First-principles data

[rev-vdW-DF2] single-layer GaSe-structured AlTe atop a polar single layer of α-In₂Se₃-structured In₂S₃, 1×1 AlTe cells on 1×1 polar-layer cells, polar layer strained, dipole toward the GaSe-type overlayer on its fourfold side (remark: not checked against measurements): valence band offset (GaSe-type AlTe's edge minus the polar layer's) = 0.159 eV, valence band edge of GaSe-type AlTe relative to the vacuum below the polar layer = -7.016 eV
[HSE06 on r2SCAN+rVV10 geometries] van der Waals heterostructure of monolayer SnSe₂ on polar monolayer Al₂Se₃ (α-In₂Se₃ structure), (1×1)/(1×1) heterostructure, polar layer lattice-matched by strain and polarized away from the SnSe₂ on its six-coordinate side (remark: not checked against measurements): valence band discontinuity (Ev of SnSe₂ minus Ev of the polar layer) = 0.755 eV, energy of the highest SnSe₂ valence state with respect to the vacuum underneath the polar layer = -4.608 eV, conduction band offset ΔEc (SnSe₂ minus polar layer) = -0.274 eV, EC of SnSe₂ relative to E_vac on the polar-layer side of the stack = -3.124 eV
[rev-vdW-DF2] monolayer H-MoTe2 on a polar monolayer of CuBiP2S6, √3×√3 on 1×1 cells, rotated by 30°, the polar layer strained to fit, the polar layer's dipole away from H-MoTe2, which lies on its side without the Cu (remark: not checked against measurements): valence band offset (H-MoTe2's edge minus the polar layer's) = 1.133 eV, valence band edge of H-MoTe2 relative to the vacuum below the polar layer = -4.857 eV, conduction band offset (H-MoTe2's edge minus the polar layer's) = 0.247 eV, conduction band edge of H-MoTe2 relative to the vacuum below the polar layer = -3.712 eV